crystal & symmetry & functional & result \\
\hline
monoclinic FeRb$_{2}$P$_{2}$O$_{6}$ & C2/m, #12 & r2SCAN+U shifted to the HSE06 gap & n(0) 1.74; high-frequency dielectric constant 3.01; index of refraction at 589 nm 1.76; long-wavelength Δn 0.012; birefringence value (Δn) at λ = 589 nm 0.011; V$_{d}$ 49 \\
monoclinic lanthanum selenate & C2/c, #15 & r2SCAN shifted to the HSE06 gap & n(0) 1.72; high-frequency dielectric constant 2.95; index of refraction at 589 nm 1.74; long-wavelength Δn 0.032; birefringence value (Δn) at λ = 589 nm 0.034; V$_{d}$ 51 \\
WOBr4 & I4/m & r2SCAN+rVV10 shifted to the HSE06 gap & n(0) 2.83; high-frequency dielectric constant 8.01; index of refraction at 589 nm 4.22; long-wavelength Δn 0.281; birefringence value (Δn) at λ = 589 nm 1.131; direct absorption edge (α = 1 μm⁻¹) 1.72 eV \\
LaErS3 & Pnma & r2SCAN shifted to the HSE06 gap & n(0) 2.55; high-frequency dielectric constant 6.50; index of refraction at 589 nm 2.74; long-wavelength Δn 0.038; birefringence value (Δn) at λ = 589 nm 0.052; direct absorption edge (α = 1 μm⁻¹) 2.51 eV \\
BaFeF5 & C2/c & r2SCAN+U shifted to the HSE06 gap & n(0) 1.55; high-frequency dielectric constant 2.39; index of refraction at 589 nm 1.56; long-wavelength Δn 0.016; birefringence value (Δn) at λ = 589 nm 0.019; V$_{d}$ 50 \\
tetragonal URbCsO$_{4}$ & I4mm, #107 & r2SCAN shifted to the HSE06 gap & n(0) 1.87; high-frequency dielectric constant 3.49; index of refraction at 589 nm 1.91; long-wavelength Δn 0.021; birefringence value (Δn) at λ = 589 nm 0.005; V$_{d}$ 28 \\
AgCuCdSiTe4 & I-4 & r2SCAN+rVV10 shifted to the HSE06 gap & n(0) 3.06; high-frequency dielectric constant 9.36; index of refraction at 589 nm 3.68; long-wavelength Δn 0.069; birefringence value (Δn) at λ = 589 nm 0.136; direct absorption edge (α = 1 μm⁻¹) 1.22 eV \\
rhombohedral ZrCuNS & R-3m, #166 & r2SCAN shifted to the HSE06 gap & n(0) 2.88; high-frequency dielectric constant 8.31; index of refraction at 589 nm 3.10; long-wavelength Δn 0.138; birefringence value (Δn) at λ = 589 nm 0.165; direct absorption edge (α = 1 μm⁻¹) 2.94 eV \\
orthorhombic RaBF$_{4}$Cl & Pmn2$_{1}$, #31 & r2SCAN shifted to the HSE06 gap & n(0) 1.55; high-frequency dielectric constant 2.40; index of refraction at 589 nm 1.56; long-wavelength Δn 0.009; birefringence value (Δn) at λ = 589 nm 0.010; V$_{d}$ 69 \\
triclinic C$_{11}$H$_{15}$NO$_{3}$ & P-1, #2 & r2SCAN+rVV10 shifted to the HSE06 gap & n(0) 1.69; high-frequency dielectric constant 2.86; index of refraction at 589 nm 1.73; long-wavelength Δn 0.260; birefringence value (Δn) at λ = 589 nm 0.307; V$_{d}$ 26 \\
triclinic NSe$_{2}$ & P1, #1 & r2SCAN+rVV10 shifted to the HSE06 gap & n(0) 2.35; high-frequency dielectric constant 5.52; index of refraction at 589 nm 2.63; long-wavelength Δn 0.645; birefringence value (Δn) at λ = 589 nm 0.955; direct absorption edge (α = 1 μm⁻¹) 1.80 eV \\
CsRbAuSb & P21/m & r2SCAN+rVV10 shifted to the HSE06 gap & n(0) 2.66; high-frequency dielectric constant 7.09; index of refraction at 589 nm 3.43; long-wavelength Δn 0.483; birefringence value (Δn) at λ = 589 nm 1.233; direct absorption edge (α = 1 μm⁻¹) 1.61 eV \\